First-principles data

Compound	Space group	Case	Functional	50% thermal conductivity accumulation frequency [1/cm]	90% thermal conductivity accumulation frequency [1/cm]
GaPSeS<sub>3</sub>	P1	T/K = 300	r²SCAN	44	89
Tb<sub>2</sub>Te<sub>4</sub>O<sub>11</sub>	C2/c	T/K = 600	r²SCAN	40	175
NiGeO<sub>3</sub>	R-3	T/K = 300	r2SCAN+U	87	210
SrGaGeH	P3m1	at 600 K	r²SCAN	73	132
Ba3Hf2ZrO9	P-3m1	at 300 K	r²SCAN	92	291
ε-In<sub>2</sub>S<sub>3</sub>	-	T/K = 600	r²SCAN	41	127
LaCoTeO<sub>6</sub>	P312	T/K = 600	r2SCAN+U	78	285
Cu2MnGaTe4	I-42m	at 300 K	r2SCAN+rVV10	29	72
α-NaVO3	C2/c	at 300 K	r²SCAN	105	793
half-Heusler NbCoSn	-	T/K = 300	r²SCAN	95	194
PdF2	Pa-3	at 300 K	r²SCAN	75	151
CuSi<sub>2</sub>P<sub>3</sub>	Cc	T/K = 300	r²SCAN	49	119
SrCo2V2O8	I41cd	at 300 K	r2SCAN+U	44	234
Mg2TaN3	Cmc21	at 600 K	r²SCAN	68	239
Ca<sub>2</sub>MgSb<sub>2</sub>	Cmc2<sub>1</sub>	T/K = 600	r2SCAN+rVV10	38	97
CuCoPdO<sub>4</sub>	Imma	T/K = 600	r2SCAN+U	68	233